monoclinic ordered HgSe0.6Te0.4 (space group C2/m, monoclinic)
functional: PET-OMAD-S (machine-learned potential)
incompressibility: 55 GPa

triclinic In3ZnAsTe4 (space group P1, triclinic)
functional: DFT-PBEsol
incompressibility: 32 GPa

ullmannite-type IrSbSe
functional: N12
static εr: 24.1

trigonal Au4Ge4BiSb3 (space group P3m1, trigonal)
functional: TPSS
remark: doubtful: it includes the strain energy of another functional's geometry
E_f: 0.07 eV per atom

tetragonal ScBaSiF (space group P4/nmm, tetragonal), (100) plane strained biaxially by +0.75%
functional: hybrid DFT (HSE06)
atomic volume: 25.5 Å³/atom

trigonal ZnMg2SSe2 (space group P3m1, trigonal)
functional: DFT-PBEsol
remark: without LO-TO splitting
highest Γ-point phonon frequency: 373 cm^-1

trigonal Al2Pt2LaIn (space group P-3m1, trigonal)
functional: SevenNet-l3i5 (machine-learned potential)
remark: without LO-TO splitting
highest Γ-point phonon frequency: 274 cm^-1

monoclinic AlZn3Pd3Ba3Si2 (space group Cm, monoclinic)
functional: DFT-PBEsol
incompressibility: 57 GPa

rhombohedral Al3InN3As (space group R3m, rhombohedral), (0001) plane strained biaxially by +0.75%
functional: optB86b-vdW
density of states within about 0.2 eV of the Fermi energy: 0.123 states/eV per atom

trigonal GaCsAsH (space group P3m1, trigonal)
functional: r2SCAN+D4
remark: doubtful
hole conductivity effective mass (directional harmonic mean): 0.232 m_0

orthorhombic ErYC4 (space group Cmmm, orthorhombic), lattice fixed to that of LaYC4
functional: HSEsol
net spin moment: 0.50 μB/atom

RbTlPdF3Br (space group Pm), -2% biaxial strain in the (001) plane
functional: GW (G0W0 from HSE06)
calculated bandgap energy: 4.73 eV

trigonal TiSi5C6 (space group P3m1, trigonal)
functional: DFT-PBEsol
E_f: -0.20 eV per atom

BaLaZr2O5 (space group P4/mmm), on the lattice of BaLaTi2O5
functional: WC
density of states within about 0.2 eV of the Fermi energy: 0.202 states/eV per atom

monoclinic BiLaCs2S4 (space group P2/m, monoclinic)
functional: DFT-PBEsol
E_f: -1.37 eV per atom

hexagonal Zr2N2Se (space group P63/mmc, hexagonal), (0001) plane strained biaxially by +1%
functional: DFT (r2SCAN)
remark: without LO-TO splitting
highest Γ-point phonon frequency: 656 cm^-1

tetragonal ZnNi2Sc3 (space group P4/mmm, tetragonal)
functional: DFT (LDA)
remark: doubtful
density of states within about 0.2 eV of the Fermi energy: 0.690 states/eV per atom

MgGaInSe2Te2 (space group C2)
functional: DFT-PBEsol
incompressibility: 30 GPa

monoclinic Al2Sr3As4 (space group C2/c, monoclinic), pressurized to 1.5 GPa
functional: HSEsol
calculated lowest direct bandgap: 1.696 eV

tetragonal ordered Sn0.6Si0.4 (space group I41/amd, tetragonal)
functional: hybrid DFT (HSE06)
second-order elastic constant C44: 44.18 GPa
polycrystalline Poisson's ratio ν (Hill average): 0.241
estimated Vickers hardness (empirical correlation): 5.611 GPa
polycrystalline P-wave velocity: 4.753 km/s
vt (polycrystal): 2.777 km/s
Debye temperature from elastic wave velocities: 300.5 K

Ruddlesden–Popper Ti2Sr3O7
functional: vdW-DF-C09
remark: doubtful: it includes the strain energy of another functional's geometry
E_f: -3.49 eV per atom

trigonal BiBaSbO6 (space group P312, trigonal)
functional: MS-PBEl
remark: doubtful
hole conductivity effective mass (directional harmonic mean): 5.999 m_0

trigonal Ga2In4As3Sb3 (space group P3m1, trigonal), +1% strain applied along the [1-100] axis
functional: DFT (r2SCAN)
atomic volume: 30.1 Å³/atom

tetragonal Ag2RbCsSe2 (space group P4mm, tetragonal)
functional: DFT (LDA)
E_f: -0.71 eV per atom

tetragonal V3MnP2 (space group I4mm, tetragonal)
functional: hybrid DFT (HSE06)
remark: doubtful
E_f: -0.78 eV per atom

tetragonal Cd5OS4 (space group I-4m2, tetragonal)
functional: hybrid DFT (HSE06)
atomic volume: 23.3 Å³/atom

τ-MnAl (space group P4/mmm), -1.6% biaxial strain in the (110) plane
functional: HSE03
remark: doubtful
atomic volume: 14.9 Å³/atom

tetragonal Fr5HCl4 (space group I4/m, tetragonal)
functional: mBEEF
E_f: -1.80 eV per atom

cubic AuMoTa2 (space group Fm-3m, cubic)
functional: DFT-PBEsol
atomic volume: 16.9 Å³/atom

rhombohedral SnZrTiSe6 (space group R3, rhombohedral)
functional: rVV10
E_f: -0.84 eV per atom

tetragonal Co2Cu2Ti (space group I4/mmm, tetragonal)
functional: LDA+SOC
net spin moment: 0.53 μB/atom

rhombohedral Sn2Au (space group R-3m, rhombohedral), applied [11-20]–[0001] shear of +1.5%
functional: DFT-PBEsol
lowest q = 0 optical phonon frequency ν_opt (minus sign if imaginary): 99.15 cm^-1